{"formula": "rhombohedral CoCu₂Al₄", "sg": "R3̄m, rhombohedral", "case": "Oᵢ× center, 28-atom simulation cell", "xc": "DFT (PBEsol)", "density of states N(E) averaged over approximately EF ± 0.4 eV [states/eV per atom]": 0.469, "spin polarization near the Fermi level [%]": -12.65, "total spin magnetic moment of the cell [μ_B]": 2.169, "largest atomic spin magnetic moment [μ_B]": 0.590}
{"formula": "tetragonal CaBiO₂I", "sg": "I4mm, tetragonal", "xc": "TASK", "computed band gap Eg [eV]": 3.11}
{"formula": "monoclinic ordered HgSe₀.₇₅S₀.₂₅", "sg": "Pm, monoclinic", "xc": "HSE06+D3(BJ)", "computed band gap Eg [eV]": 1.85}
{"formula": "orthorhombic HfZr₅N₃", "sg": "Cmmm, orthorhombic", "case": "V_Hf× center, supercell size: 36 atoms, reference: pure elements", "xc": "hybrid DFT (HSE06)", "remark": "doubtful: it includes the strain energy of another functional's geometry", "formation energy [eV]": 4.38}
{"formula": "trigonal Nb₂CSe₂", "sg": "P3̄m1, trigonal", "case": "freestanding sheet, N = 2 layers", "xc": "GAM", "E_vac − EF [eV]": 4.85}
{"formula": "trigonal AgCu₂", "sg": "P3₁12, trigonal", "xc": "mBEEF", "density of states N(E) averaged over approximately EF ± 0.2 eV [states/eV per atom]": 0.238}
{"formula": "orthorhombic Ba₄P₂O (110) surface", "sg": "Cmce, orthorhombic", "case": "slab thickness = 6.5 Å", "xc": "HISS+SOC", "E_vac − E_VBM [eV]": 2.83}
{"formula": "tetragonal Ti₄RuPd (110) surface", "sg": "P4/mmm, tetragonal", "case": "slab thickness = 4.3 Å", "xc": "DFT (r2SCAN)", "⟨dNN⟩ [Å]": 2.569, "film thickness (nucleus to nucleus) [Å]": 2.608, "min. internuclear distance [Å]": 2.469}
{"formula": "Ti2TaNbC4", "sg": "I4/mmm", "xc": "optB88-vdW", "density of states N(E) averaged over approximately EF ± 0.4 eV [states/eV per atom]": 0.309}
{"formula": "cubic Ca₂Ta₂O₇", "sg": "Fd3̄m, cubic", "case": "Ga_Ca center, on 1 of 8 sublattice sites", "xc": "DFT (PBEsol)", "computed largest spacing between adjacent energy levels near the Fermi level [eV]": 2.802, "computed E_LUMO − E_HOMO [eV]": 0.000}
{"formula": "Ti8C5", "sg": "R-3m", "case": "Ta substituting for Ti (3-fold site), 1 in 16", "xc": "hybrid DFT (HSE06)", "density of states N(E) averaged over approximately EF ± 0.4 eV [states/eV per atom]": 0.306}
{"formula": "cubic Co₂₀Al₃B₆", "sg": "Fm3̄m, cubic", "case": "Se_B center, on 1 of 6 sublattice sites", "xc": "DFT (r2SCAN)", "lattice parameter a [Å]": 10.56, "average nearest-neighbor distance at the 8-coordinate dopant site [Å]": 2.230, "volume change per atom [%]": 4.770}